First-principles data

scalar-relativistic PBE0 run on free pair of neutral scandium and lead atoms, lowest electronic state found, relative to the separated-atom limit (remark: not checked against measurements) finished: interaction energy (0.7 Å apart) = 761.4 eV, interaction energy (0.8 Å apart) = 461.2 eV, interaction energy (0.9 Å apart) = 291.9 eV